When a C atom (bonded to 3 H and C; 0.4 Å below the adsorbate-free surface's top heavy atom; one of 2 alike) of intact adsorbed AlEt3 on dried amorphous SiO₂ surface with strained, exposed Si and a free OH density of 1.4 nm⁻² (coverage 0.69 per nm²) is calculated with r2SCAN ΔSCF on r2SCAN+rVV10 geometries (remark: its lab check passed, but had no case like this; one small patch, and a learned potential made the glass; the surface is metastable, as it has a lower form; at best metastable, as a reacted form is lower), the core-level C 1s binding energy (from the vacuum level of the adsorbate-free surface, calibrated to one measured line) is 289.57 eV.
When a C atom (bonded to 3 H and C; one of 9 alike) of intact adsorbed Ta(NtBu)(NEt2)3 on amorphous Al2O3 with 7.2 OH per nm² (coverage 0.45 per nm²) is calculated with r2SCAN ΔSCF on r2SCAN+rVV10 geometries (remark: its lab check passed, but had no case like this; one small patch, and a learned potential made the glass; the surface is metastable, as it has a lower form; at best metastable, as a reacted form is lower), the core-level C 1s binding energy (from the vacuum level of the adsorbate-free surface, calibrated to one measured line) is 289.47 eV.
When a C atom (bonded to 3 H and N; one of 2 alike) of intact adsorbed HNMe2 on monoclinic HfO₂(1̄11) fluorinated to 18.3 F atoms/nm² (coverage 0.76 per nm²) is calculated with HSE06 ΔSCF on r2SCAN+rVV10 geometries (remark: its lab check passed, but had no case like this; the surface is metastable, as it has a lower form; a bond of the surface opens), the core-level C 1s binding energy (from the vacuum level of the adsorbate-free surface, calibrated to one measured line) is 291.68 eV.